β-Si3N4(0001) surface with 6.0 NH2/nm² and 6.0 NH/nm², reaction N-H* + Si(nPr)(OMe)3 → N-Si(nPr)(OMe)2* + MeOH (first ligand exchange), 1.50 nm² cell by r²SCAN+rVV10 => Bader partial charge of the reacting nitrogen atom at the transition state -1.86 e, Bader partial charge of the reacting hydrogen atom at the transition state 0.54 e, Bader partial charge of the reacting silicon atom at the transition state 3.16 e, Bader partial charge of the reacting oxygen atom at the transition state -1.24 e